r2SCAN meta-GGA run on AgZn2BO4 (space group I-42m, No. 121) finished: enthalpy of formation = -1.66 eV per atom
PET-MAD-S 1.6 (machine-learned potential) run on CaAuGa (space group C2/m) finished: enthalpy of formation = -0.74 eV per atom
SCAN run on Ti2MoS6, isolated sheet finished: enthalpy of formation = -1.14 eV per atom
MACE-MPA-0 (machine-learned potential) run on Hf3NbCN2 (space group Imm2, No. 44) finished: enthalpy of formation = -1.23 eV per atom